Computed values

r2SCAN with semicore states predicts that an O atom (bonded to 1 In, 1 Ga and 2 Zn at 1.94 to 2.28 Å) in amorphous InGaZnO4 cooled from the melt at 270 K/ps (melt-quench model no. 7, without defects) (remark: such values missed their lab check; a learned potential made the glass) has an oxygen-17 quadrupolar coupling C_Q of 2.45 MHz.